Calculated properties

According to RPBE-D3//r²SCAN+rVV10, WCl5 adsorbed on bare GaN(10-10) (coverage 1.01 per nm², intact) (remark: not checked against measurements; at best metastable, as a reacted form is lower in r2SCAN+rVV10) has an adsorption energy (negative if bound) of -3.78 eV.

At the binary-encounter-Bethe (BEB) theory on G0W0 levels//ωB97X-D3(BJ) level, gaseous MoH2F3 (name: trifluorodihydridomolybdenum) (remark: not checked against measurements) shows a total electron-impact ionization cross section at 10 eV of 0.0117 Å², a total electron-impact ionization cross section at 12 eV of 0.158 Å², a total electron-impact ionization cross section at 15 eV of 0.515 Å², a total electron-impact ionization cross section at 20 eV of 2.15 Å², a total electron-impact ionization cross section at 30 eV of 4.93 Å² and a total electron-impact ionization cross section at 50 eV of 7.59 Å².

According to HSE06 on r²SCAN geometries, a Zn atom (bonded to 5 O; 2.71 Å from the defect) at interstitial H (charge +1; as a hydroxyl; nearest metals In at 2.6 Å, In at 2.6 Å, Zn at 2.7 Å, In at 2.8 Å and In at 3.3 Å) in In-Ga-Zn oxide (amorphous, 10:1:1 metal atomic ratio) (remark: such values missed their lab check; a learned potential made the glass) has a quadrupole coupling C_Q of ⁶⁷Zn of -20.2 MHz.

At the harmonic transition-state theory on optB88-vdW//rev-vdW-DF2 level, the surface step CpAlH2(a) → CpAlH(a) + H(a) on a RuAl(110) slab terminated by both Al and Ru (remark: the same calculation in rev-vdW-DF2 missed its lab check on barriers) shows a log10 of the reaction probability per collision from the gas (300 °C) of 0.0.

According to PBEsol on HSE06 geometries, F on O's site next to F on O's site in theta-Al2O3 (space group C2/m) (charge +1, spin 1/2, on the O site with 3 Al at a mean 1.83 Å and the O site with 3 Al at a mean 1.79 Å, about C1 symmetry, nucleus: O with 4 Al at 1.79 to 2.00 Å, 3.27 Å from the atom with the most spin) (remark: this charge is never the stable one) has an isotropic ¹⁷O hyperfine coupling a of -48.3 MHz, an axial ¹⁷O hyperfine coupling b (A∥ = a + 2b) of -5.03 MHz, a quadrupole coupling eQVzz/h of ¹⁷O of -0.99 MHz and a net spin on the atom (in its Voronoi cell) of 0.042 electrons.

According to HSE06 on r²SCAN geometries, a Zn atom (bonded to 4 O; 2.84 Å from the defect) at an O vacancy holding one H (charge +1; as H on metal; the missing O was bonded to 1 In, 2 Ga and 1 Zn; nearest metals Ga at 1.8 Å, Zn at 2.2 Å, In at 2.4 Å, Ga at 3.1 Å and Zn at 3.5 Å) in amorphous In-Ga-Zn oxide (In:Ga:Zn = 2:3:1) (remark: such values missed their lab check; a learned potential made the glass; includes a lasting rearrangement of the glass) has a quadrupole coupling C_Q of ⁶⁷Zn of -23.3 MHz.

At the HSE06 level, an O vacancy with added H and OH near the interface of SiO2 on the polar faces of 4H-SiC (0.9 Å into the amorphous SiO2 from interface 1, the Si face, (0001), of 4H-SiC against SiO2) (remark: one site in one model) shows a net spin moment (charge state 0) of 0.00 μB.

According to r²SCAN, an In atom (bonded to 5 O at 1.99 to 2.30 Å) in In-Ga-Zn oxide (amorphous, 1:2:1 metal atomic ratio) (defect-free, quenched sample 8) (remark: such values missed their lab check, which had only other elements; a learned potential made the glass; the sign means little, as η is near 1) has a quadrupole coupling C_Q of ¹¹⁵In of -304 MHz and a field-gradient asymmetry η of 0.94.

At the ωB97M-V//r²SCAN+rVV10 level, SiF4 adsorbed on hydroxylated wurtzite ZnO(0001) with 5.6 bridging OH per nm² (coverage 0.92 per nm², intact) (remark: not checked against measurements; the slab has an unscreened polarization field; a bond of the surface opens) shows an adsorption energy (negative if bound) of -1.86 eV.

At the HSE06 level, a tungsten–lanthanum defect pair (W_Hf–La_Zr) in HfZrO4 (space group Pc, No. 7) (polar orthorhombic phase, Hf and Zr in alternate (001) planes, charge -2, spin 3/2, about C1 symmetry, nucleus: Zr with 7 O at 2.05 to 2.25 Å, 3.38 Å from the atom with the most spin) (remark: hardly checked against measurements for such a metal; the isotropic part is numerically unsure by about 3 MHz; the isotropic part lacks core polarization) shows a principal ⁹¹Zr hyperfine value (smallest in size) of -4.69 MHz, a principal ⁹¹Zr hyperfine value (middle in size) of -5.30 MHz and a principal ⁹¹Zr hyperfine value (largest in size) of -5.67 MHz.

According to r²SCAN on HSE06 geometries, a phosphorus–carbon defect pair (P_Si–C_Si) in 4H-SiC (4H polytype, charge 0, spin 1/2, on the quasi-cubic site of Si and the quasi-cubic site of Si, about C1 symmetry, nucleus: Si with 4 C at 1.88 to 1.90 Å, 2.67 Å from the atom with the most spin) (remark: this charge is never the stable one; the isotropic part lacks core polarization) has an isotropic ²⁹Si hyperfine coupling a of -53.6 MHz and an axial ²⁹Si hyperfine coupling b (A∥ = a + 2b) of -3.28 MHz.

According to harmonic transition-state theory on optB88-vdW//rev-vdW-DF2, the reaction Ti(N(CH3)2)2Cl2* → Ti(CH3NCH2)(N(CH3)2)Cl2* + H* on Al-terminated Al3Ti(110) precovered with 17.1 Al per nm² (1.4 nm² cell) (remark: the same calculation in rev-vdW-DF2 missed its lab check on clean surfaces' barriers; may be too fast, as any rise to the separated fragments isn't counted) has a log10 of the forward rate constant in s⁻¹ (200 °C) of 0.8, a log10 of the forward rate constant in s⁻¹ (300 °C) of 2.9, a log10 of the forward rate constant in s⁻¹ (400 °C) of 4.3 and a log10 of the reaction probability per collision from the gas (300 °C) of -7.5.

At the r²SCAN on HSE06 geometries level, platinum substituting for titanium in rutile TiO2 (space group P4_2/mnm, No. 136) (charge +2, spin 1, about C1 symmetry, nucleus: Ti with 6 O at 1.81 to 2.14 Å, 2.14 Å from the atom with the most spin, mean of 2 alike) shows a net spin on the atom (in its Voronoi cell) of -0.014 electrons.

According to r²SCAN, a Zn atom (bonded to 4 O; 3.88 Å from the defect) at an O vacancy holding two H (charge 0; as two H on metals; the missing O was bonded to 1 Ga and 3 Zn; nearest metals Ga at 1.7 Å, Zn at 2.2 Å, Zn at 2.4 Å, Zn at 2.5 Å and Zn at 3.3 Å) in non-crystalline Ga-Zn oxide of metal composition Ga:Zn = 1:2 (remark: not checked against measurements; a learned potential made the glass; includes a lasting rearrangement of the glass; with the core hole its sign may differ) has an initial-state Zn 1s binding-energy shift (relative to its element's mean in the defect-free film) of 0.29 eV and an initial-state Zn 1s binding-energy shift (relative to the same atom without the defect) of -0.04 eV.

According to r²SCAN+rVV10, Ge(110), with one H on each top Ge atom, after adsorbing 4.4 HF per nm² (1.36 nm² cell) (remark: a rebuilt layer, which a real surface needn't reach; from a provisional projection) has a mean H-Ge ICOHP (added H bonded to 1 Ge) of -6.08 eV and a mean H-Ge bond order ICOBI (added H bonded to 1 Ge) of 0.94.

According to RPBE, Si3N4 (space group P31c, No. 159) (α-Si3N4-type structure, in tension along [0001], other stresses relaxed) has a true tensile stress (at 15% tensile strain) of 42.7 GPa, a true tensile stress (at 17.5% tensile strain) of 46.9 GPa, a true tensile stress (at 20% tensile strain) of 50.0 GPa, a true tensile stress (at 22.5% tensile strain) of 52.3 GPa, a true tensile stress (at 24.3% tensile strain) of 53.0 GPa and a true tensile stress (at 25% tensile strain) of 53.1 GPa.

At the HSE06 on r²SCAN geometries level, a Zn atom (bonded to 4 O; 1.92 Å from the defect) at an O vacancy (charge +2; the missing O was bonded to 1 In and 3 Zn; nearest metals Zn at 1.9 Å, Zn at 2.3 Å, In at 2.3 Å, Zn at 2.6 Å and Zn at 2.9 Å) in amorphous In-Zn oxide (In:Zn = 1:2) (remark: such values missed their lab check; a learned potential made the glass) shows a quadrupole coupling C_Q of ⁶⁷Zn of 27.2 MHz.

At the RPBE//rev-vdW-DF2 level, N2H4 adsorbed on the Rh(100) surface (remark: the same calculation in rev-vdW-DF2 missed its lab check) shows an adsorption energy (negative if bound) of -0.76 eV and a formation energy (against NH3(g) and H2(g)) of 1.26 eV.

According to r²SCAN on HSE06 geometries, a scandium–niobium defect pair (Sc_Zr–Nb_Zr) in baddeleyite (ZrO2) (charge +1, spin 1/2, about C1 symmetry, nucleus: Nb with 7 O at 1.87 to 2.32 Å, part of the defect, 4.27 Å from the atom with the most spin) (remark: a lower, rearranged state exists) has a net spin on the atom (in its Voronoi cell) of -0.001 electrons.

According to r²SCAN, an O atom (bonded to 2 In and 1 Zn; 2.80 Å from the defect) at an O vacancy (charge +2; the missing O was bonded to 2 In, 1 Ga and 1 Zn; nearest metals Ga at 1.6 Å, Zn at 2.1 Å, In at 2.6 Å, In at 2.8 Å and Zn at 3.4 Å) in In-Ga-Zn oxide (amorphous, 2:1:2 metal atomic ratio) (remark: such values missed their lab check; a learned potential made the glass) has a quadrupole coupling C_Q of ¹⁷O of 6.03 MHz and a field-gradient asymmetry η of 0.41.

At the HSE06 ΔSCF on r²SCAN+rVV10 geometries level, an F atom (bonded to Mo; F-Mo 1.86 Å) of intact adsorbed MoF6 on clean β-Ga2O3(010) slab (coverage 0.73 per nm²) (remark: not checked against measurements; the surface is metastable, as it has a lower form; partly dissociated, with a bond stretched by over 18%; at best metastable, as a reacted form is lower; a bond of the surface opens; less sure, as electrons probably drifted into a level that the hole pulls down) shows a core-level F 1s binding-energy shift (relative to F bonded to Mo in gaseous MoF6) of -3.27 eV.

At the spin-polarized r²SCAN+rVV10 on geometries relaxed without spin level, a shorted capacitor of polar (Pca21) Hf0.5Zr0.5O2 (001) between O-ended IrO2(100) electrodes (8 cation planes thick, ordered alloy, rutile IrO2 strained to fit the film, abrupt single-domain model, polarization counted from cubic fluorite, with 1/2 O removed for each outermost cation at its top interface) (remark: not checked against measurements; an electrode reconstructed) shows an energy difference between the polarities (polarized up minus down) of 0.26 J/m².

According to r²SCAN-D4/SMD//B3LYP-D4 with 12 explicit outer waters, the reaction [Ba(H2PO4)(H2O)7]⁺(aq) ⇌ [Ba(HPO4)(H2O)7](aq) + H⁺(aq) (ligand, in any protonation state: phosphate) (remark: the same calculation in ωB97M-V/SMD missed its lab check; the method's mean absolute error on like measurements is 2.6 log units) has a pKa at 25 °C of 4.5.

At the ωB97M-V/C-PCM//B3LYP-D4 level, the aqueous cleavage of the Si-Si bond of Si(SiH3)2(OH)-SiH3 (a cluster model of silicon) by OH⁻ (no further explicit waters, etchant at 1 mol/L, associative path) (remark: this method missed its lab check; with so few waters the separated reactants lie too high, so the etchant seems too reactive) shows a Gibbs energy of the product complex relative to the separated reactants (25 °C) of -144.5 kJ/mol.